First-principles data

CaRuGa2 (Pnma), (100)-oriented surface, 11.0 Å film; PBEsol; surface energy γ 1.4 J m-2
Mg5Ga2 (C2/c), (001)-oriented surface, 4.5 Å film; LDA (remark: doubtful: it includes the strain energy of another functional's geometry); surface energy γ 0.9 J m-2
In2Au2Sn (P21/m), (010)-oriented surface, 7.1 Å film; HISS+SOC (remark: doubtful: it includes the strain energy of another functional's geometry); surface energy γ 0.8 J m-2
CaScTaIr2 (I-4m2), (100)-oriented surface, 4.3 Å film; HSE12s (remark: doubtful: it includes the strain energy of another functional's geometry); surface energy γ 1.5 J m-2
Hf3Pd5 (P4/mmm), (110)-oriented surface, 7.2 Å film; r²SCAN+D3(BJ)-ATM (remark: doubtful: it includes the strain energy of another functional's geometry); surface energy γ 1.9 J m-2
Y2Rh2Zn (C2/c), (100)-oriented surface, 9.5 Å film; PBEsol; surface energy γ 1.5 J m-2
CsVSe2 (C2/c), (001)-oriented surface, 10.6 Å film; r2SCAN; surface energy γ 0.5 J m-2
Co3CuAl2 (P3m1), (11-20) surface, 6.5 Å film; PBEsol; surface energy γ 1.9 J m-2
TiPdAu2 (Pmmn), (100)-oriented surface, 7.0 Å film; EAM (force field); surface energy γ 1.1 J m-2
LaPtGe3 (I4mm), (100)-oriented surface, 9.0 Å film; r²SCAN+SOC; surface energy γ 0.8 J m-2
K2BaCd2Te4 (C2/m), (010) surface, 4.6 Å film; PBEsol; surface energy γ 0.3 J m-2
RhPd2In6 (P-3m1), (0001)-oriented surface, 10.8 Å film; PBEsol; surface energy γ 0.9 J m-2